First-principles data

| Crystal | Symmetry | Method | Mean atomic volume [Å³ per atom] |
|---|---|---|---|
| SnSi₂O₆ | #5 | DFT (PBEsol) | 14 |